Computed values

| crystal | symmetry | theory | K/μ | longitudinal acoustic velocity [km/s] | transverse elastic wave velocity vt [km/s] | mean sound velocity vm [km/s] | T_Debye [K] | minimum lattice thermal conductivity κ_min [W/(m·K)] | experimental value |
|---|---|---|---|---|---|---|---|---|---|
| beta-Bi2O3 | - | r2SCAN meta-GGA | 1.15 | 2.91 | 1.85 | 2.03 | 233 | 0.55 | Bi2O3 (α, P21/c): Debye temperature = 316 K |
| C12H16Cu3N16O2 | C2/m, No. 12 | r2SCAN+rVV10 | 2.72 | 4.95 | 2.46 | 2.76 | 388 | 1.2 | - |